Calculated properties

- Ti2PaBa3O9 [P-3m1, trigonal]: DFT-r2SCAN distance between the nearest titanium and oxygen atoms 2.00 Å, distance between the nearest protactinium and oxygen atoms 2.17 Å, distance between the nearest barium and oxygen atoms 2.85 Å